Calculated properties

According to r2SCAN+rVV10, the bismuth tin selenide Bi3SnSe6 (space group P21/m, No. 11) has a mean Bader atomic volume of bismuth of 24.4 Å³, a mean Bader atomic volume of tin of 23.1 Å³ and a mean Bader atomic volume of selenium of 32.6 Å³.
According to r²SCAN, K6Ti2O7 (space group P21/c) has a mean Bader atomic volume of potassium of 20.8 Å³, a mean Bader atomic volume of titanium of 8.4 Å³ and a mean Bader atomic volume of oxygen of 20.0 Å³.
At the r2SCAN+rVV10 level, Ca2SeBr2 (space group P-3m1) shows a mean Bader atomic volume of calcium of 13.7 Å³, a mean Bader atomic volume of selenium of 38.0 Å³ and a mean Bader atomic volume of bromine of 40.6 Å³.
According to r²SCAN, the rhodium zinc boride Rh7Zn5B3 (space group Pmma, No. 51) has a mean Bader atomic volume of rhodium of 15.2 Å³, a mean Bader atomic volume of zinc of 11.1 Å³ and a mean Bader atomic volume of boron of 6.7 Å³.
According to r²SCAN, the Mn-Co-Ni compound MnCo2Ni5 (space group Fmm2, No. 42) has a mean Bader atomic volume of manganese of 10.0 Å³, a mean Bader atomic volume of cobalt of 10.8 Å³ and a mean Bader atomic volume of nickel of 11.2 Å³.
At the r²SCAN level, the Ca-Y-Mg compound CaYMg (space group P4/nmm, No. 129) shows a mean Bader atomic volume of calcium of 24.9 Å³, a mean Bader atomic volume of yttrium of 27.0 Å³ and a mean Bader atomic volume of magnesium of 44.6 Å³.
At the r²SCAN level, the yttrium tantalum silicide YTaSi (space group I4/mmm, No. 139) shows a mean Bader atomic volume of yttrium of 17.0 Å³, a mean Bader atomic volume of tantalum of 18.1 Å³ and a mean Bader atomic volume of silicon of 27.0 Å³.
At the r²SCAN level, Bi10O12(SeO4)3 (space group C2, No. 5) shows a mean Bader atomic volume of bismuth of 19.4 Å³, a mean Bader atomic volume of selenium of 8.1 Å³ and a mean Bader atomic volume of oxygen of 14.8 Å³.